First-principles data

PBEsol on rescaled r2SCAN geometries predicts that a free-standing 3.11 nm thick (111) film of NiSi2 (Fm-3m) (30 atomic layers, both faces Si-terminated and cut 0.78 Å above the next Ni layer, 300 K, current along [10-1]) (remark: not checked against measurements) has a ballistic conductance per unit width for a Fermi level shift of -0.2 eV of 17.7 G₀/nm, a ballistic conductance per unit width for a Fermi level shift of -0.1 eV of 18.9 G₀/nm, a ballistic conductance per unit width for a Fermi level shift of +0.1 eV of 20.2 G₀/nm and a ballistic conductance per unit width for a Fermi level shift of +0.2 eV of 22.5 G₀/nm. r2SCAN on HSE06 geometries predicts that the silicon vacancy adjacent to fluorine substituting for carbon in 4H-SiC (P6$_3$mc) (4H polytype, charge -2, spin 1/2, on the hexagonal site of Si and the quasi-cubic site of C, about C1 symmetry, nucleus: Si with 4 C at 1.83 to 1.91 Å, 1.83 Å from the atom with the most spin) has a N↑ − N↓ in the atom's Voronoi cell of 0.003 electrons. ωB97X-D3(BJ) predicts that the gas-phase reaction Si(CH3)2(N(CH3)2)2 + Si(OH)(OSiH3)3 → Si(OH)(CH3)2(N(CH3)2) + Si(OSiH3)3(N(CH3)2) (second reactant: a molecular model of a lone silanol; surface modeled: silica) has a reaction entropy ΔS$_r$ (298 K, 1 bar) of 0.1 J/(mol K) and a zero-point energy correction to the reaction enthalpy of 1.2 kJ/mol. r2SCAN+rVV10 gives bis(tert-butylimido)bis(dimethylamido)molybdenum adsorbed on a full inhibitor layer of (dimethylamino)trimethylsilane (bound by SiMe3(NMe2) + H* → SiC3H9* + C2H7N; 2.8 per nm²) on amorphous SiO2 with 4.1 OH per nm² (1.45 nm² cell) (remark: not checked against measurements; one patch of a glass that a learned potential made; the slab has a lower form) an adsorption energy of the intact molecule, negative when bound of -0.67 eV.